{"formula": "low-cristobalite SiO2(101) (single-silanol coverage: 4.9 nm⁻²)", "case": "band of the scissor of CH2 bonded to two C (one mode per cell) at the reacting site before the step O-Ru(EtCp)* + N2H4 → O-Ru(NHNH2)* + EtCpH (earlier: Ru(EtCp)(dmpd) binds at O-H and loses dmpd as Hdmpd; dmpd = 2,4-dimethylpentadienyl), 1.6 nm² supercell", "xc": "rev-vdW-DF2", "remark": "such values missed their lab check in r2SCAN+rVV10", "harmonic frequency ω [cm⁻¹]": 1420}